Calculated properties

- intermetallic FeIr3Rh (Cm): PBEsol (remark: not the ground state) bulk modulus B0 307 GPa